Calculated properties

When Sn on Se's site in orthorhombic Sb2Se3 [Pnma] (on the 4c site with 3 Sb neighbours at a mean 2.87 Å, with the pure elements as reservoirs) is calculated with r²SCAN+rVV10 with HSE06 band edges (remark: not checked against measurements), the formation energy with the Fermi level at midgap is 1.31 eV and the equilibrium charge state for a mid-gap Fermi level is 0.00 e.